Calculated properties

* O at a (11-23)[1-100] STGB in hcp Ru, solute coverage of 1.21 nm⁻²: r2SCAN meta-GGA (remark: this method missed its lab check) segregation energy from its most stable site in bulk Ru (negative if bound) (most stable site) -1.72 eV